Simulation summary

orthorhombic La5IrGe2 (lanthanum iridium germanide) [No. 55] by r2SCAN meta-GGA => La 5d PDOS at EF (states/eV/La atom) 0.84, La 4f PDOS at EF (states/eV/La atom) 0.076, Ir 5d PDOS at EF (states/eV/Ir atom) 0.15, Ge 4s PDOS at EF (states/eV/Ge atom) 0.007, Ge 4p PDOS at EF (states/eV/Ge atom) 0.21
ZrRh4Zn2Al [P4/mmm] by r2SCAN meta-GGA => Zr 4d PDOS at EF (states/eV/Zr atom) 0.23, Rh 4d PDOS at EF (states/eV/Rh atom) 0.29, Zn 3d PDOS at EF (states/eV/Zn atom) 0.006, Al 3p PDOS at EF (states/eV/Al atom) 0.16
tetragonal intermetallic MgPdAg2 [No. 123] by r2SCAN meta-GGA => Pd 4d PDOS at EF (states/eV/Pd atom) 0.12, Ag 4d PDOS at EF (states/eV/Ag atom) 0.033
cubic intermetallic Li2AgSn [No. 216] by r2SCAN meta-GGA => Ag 4d PDOS at EF (states/eV/Ag atom) 0.071, Sn 5s PDOS at EF (states/eV/Sn atom) 0.030, Sn 5p PDOS at EF (states/eV/Sn atom) 0.75
rhombohedral intermetallic FeNi3 [No. 166] by r2SCAN meta-GGA => Fe 3d PDOS at EF (states/eV/Fe atom) 0.57, Ni 3d PDOS at EF (states/eV/Ni atom) 0.82
Sb8Se3 [R-3m] by r2SCAN+rVV10 => Sb 5s PDOS at EF (states/eV/Sb atom) 0.008, Sb 5p PDOS at EF (states/eV/Sb atom) 0.056, Se 4p PDOS at EF (states/eV/Se atom) 0.026
tetragonal Li2RuO4 (lithium ruthenium oxide) [No. 91] by r2SCAN meta-GGA => Ru 4d PDOS at EF (states/eV/Ru atom) 0.52, O 2p PDOS at EF (states/eV/O atom) 0.17
orthorhombic intermetallic Ba3Mg9Zn2 [No. 71] by r2SCAN meta-GGA => Ba 5d PDOS at EF (states/eV/Ba atom) 1.22, Zn 3d PDOS at EF (states/eV/Zn atom) 0.004